DFT results

formula; symmetry; case; method; remark; result
TiAl3; I4/mmm; Mn migration by the vacancy mechanism, starting from Mn on Al's site and a vacancy of Al, whose lowest pair has Mn moved to Ti's site; optB86b-vdW on r2SCAN geometries; -; magnetic moment of the manganese atom in the minimum-energy configuration 2.36 Bohr magnetons
copper dialuminide (CuAl₂); #140; substitutional-interstitial Mn-C pair (Mn on the Cu site), θ phase, supercell of 96 sites, pair separation 5.69 Å, no common host neighbour, C coordinated by 4 Al; r2SCAN; the functionals find different magnetic states; "Mn site moment, m(Mn) 2.80 Bohr magnetons; C site moment, m(C) 0.00 Bohr magnetons"
ditungsten carbide (W₂C); #162; vacancy-mediated migration of manganese, on the W sublattice, in a pair with one W vacancy; PBEsol on r2SCAN geometries; -; transition-state manganese magnetic moment 1.67 Bohr magnetons